First-principles data

hybrid DFT (HSE06) gives Sn2CdI3Br3 (No. 8) (remark: doubtful: it includes the strain energy of another functional's geometry) an enthalpy of mixing ΔH_mix from the C2/m end members CdSn2I6 and CdSn2Br6 of 10.95 meV/atom.